Formula; Symmetry; Theory; Result
CsAg₂TlSe₂; P3̄m1; HSE06; cell volume per atom 29.9 A^3/atom
CoAl₂; I4/mmm; r2SCAN; "DOS within ~0.2 eV of EF 0.511 states/eV per atom; average band velocity magnitude at EF 3.051 10⁵ m/s; Hill-averaged shear modulus GH 71.64 GPa; Hill Young's modulus EH 186.7 GPa; Poisson's ratio νH in the Hill approximation 0.303"